DFT results

Formula; Space group; Functional; Calculated largest spacing between adjacent energy levels near the Fermi level [eV]; Calculated highest occupied to lowest unoccupied eigenvalue gap [eV]; Largest local magnetic moment (spin contribution) [μB]
orthorhombic Fe2ZrO5 (iron zirconium oxide); Cmcm; HSE06; 3.477; 3.477; 4.104